Calculated properties

| crystal | symmetry | method | remark | energy relative to the composition-weighted average of Tl3VSe4 and Tl3VS4 in their I-43m forms [meV/atom] |
|---|---|---|---|---|
| orthorhombic Tl3VSe2S2 | Fmm2 | TPSS | doubtful: it includes the strain energy of another functional's geometry | -0.758 |